DFT results

When ZrTi4S10 (P-3m1) is calculated with r2SCAN+rVV10 (remark: doubtful: it includes the strain energy of another functional's geometry), the formation enthalpy is -1.6 eV/atom. We ran vdW-DF3-opt2 on Au5Ba2Sb2As (P-4m2) (remark: doubtful: it includes the strain energy of another functional's geometry) and found that its formation enthalpy is -0.5 eV/atom. When NiCoFe2B4 (Amm2) is calculated with r2SCAN (remark: doubtful: it includes the strain energy of another functional's geometry), the formation enthalpy is -0.2 eV/atom. We ran r2SCAN-L on Ga4Ba3Si2 (C2/m) (remark: doubtful: it includes the strain energy of another functional's geometry) and found that its formation enthalpy is -0.6 eV/atom. We ran r2SCAN+rVV10 on Al5Co2Ta (I4/mmm) and found that its formation enthalpy is -0.4 eV/atom. We ran r2SCAN on Pt2Fe3 (P63/mmc) (remark: doubtful: it includes the strain energy of another functional's geometry) and found that its formation enthalpy is 0.2 eV/atom. We ran RPA@r2SCAN on Ca2TeCl2 (P-3m1) and found that its formation enthalpy is -2.4 eV/atom. When FeHfAs (P-62m) is calculated with WC (remark: not the ground state; doubtful: it includes the strain energy of another functional's geometry), the formation enthalpy is -0.7 eV/atom. When PdZr2Si2 (Immm) is calculated with MS1 (remark: doubtful: it includes the strain energy of another functional's geometry), the formation enthalpy is -0.9 eV/atom. When AlNdSi2 (P-3m1) is calculated with MACE-MPA-0 (machine-learned potential), the formation enthalpy is -0.5 eV/atom. When AlPdZrLi (P-43m) is calculated with MACE-MPA-0 (machine-learned potential), the formation enthalpy is -0.5 eV/atom. When BiCaCsBr6 (P-31m) is calculated with WC (remark: doubtful: it includes the strain energy of another functional's geometry), the formation enthalpy is -1.6 eV/atom. When Pt2La3Ge2 (Immm) is calculated with optPBE-vdW, the formation enthalpy is -1.0 eV/atom. We ran rev-vdW-DF2 on LiNCO (R-3) and found that its formation enthalpy is -0.3 eV/atom. When TiWZr2Te8 (C2/m) is calculated with HSE06 (remark: doubtful: it includes the strain energy of another functional's geometry), the formation enthalpy is -0.7 eV/atom. We ran PBEsol on CrCoLi2O4 (C2/m) and found that its formation enthalpy is -1.9 eV/atom. We ran PET-MAD-S 1.6 (machine-learned potential) on BaY2N2 (I4/mmm) and found that its formation enthalpy is -1.3 eV/atom. When Al2Cu3RhZr2 (P3m1) is calculated with HSE06, the formation enthalpy is -0.6 eV/atom. When SnPbK2GeTe4 (Cm) is calculated with LDA (remark: doubtful: it includes the strain energy of another functional's geometry), the formation enthalpy is -0.5 eV/atom. When ReW8 (I4/mmm) is calculated with PET-OMat-S (machine-learned potential), the formation enthalpy is 0.0 eV/atom. When PtGeTe (Pca21) is calculated with HSE06 (remark: doubtful: it includes the strain energy of another functional's geometry), the formation enthalpy is -0.6 eV/atom. When Zn2GeSiN4 (I-4) is calculated with RPA@r2SCAN, the formation enthalpy is -0.6 eV/atom. When PdSn6 (P4/mmm) is calculated with SevenNet-l3i5 (machine-learned potential) (remark: doubtful: it relaxed to a cell whose proportions differ from the given one's by over 8%), the formation enthalpy is -0.1 eV/atom. We ran rVV10 on iridium triiodide (IrI3) (R-3) and found that its formation enthalpy is -0.5 eV/atom. We ran AM05 on Mo3Au (Pm-3n) and found that its formation enthalpy is 0.1 eV/atom. We ran LDA on Cd8SeTe7 (Pmm2) (remark: doubtful: it includes the strain energy of another functional's geometry) and found that its formation enthalpy is -0.4 eV/atom. We ran rev-vdW-DF2 on Au2CaGeS2Se2 (C2) and found that its formation enthalpy is -0.6 eV/atom. When ReNbTa2Se8 (Pmm2) is calculated with r2SCAN-L (remark: doubtful: it includes the strain energy of another functional's geometry), the formation enthalpy is -0.8 eV/atom. We ran mBEEF on Nb2WS4Se2 (P-6m2) (remark: doubtful: it includes the strain energy of another functional's geometry) and found that its formation enthalpy is -0.9 eV/atom. We ran HSE06 on Ba3La6CoNi2 (P-31m) and found that its formation enthalpy is 0.0 eV/atom. When CuCo7 (Fm-3m) is calculated with LDA, the formation enthalpy is 0.1 eV/atom. When niobium oxide tribromide (NbOBr3) (Aem2) is calculated with r2SCAN+D3(BJ), the formation enthalpy is -1.7 eV/atom. Measurements on NbOBr3 (phase not stated) find a formation enthalpy of -1.549 eV/atom (298 K).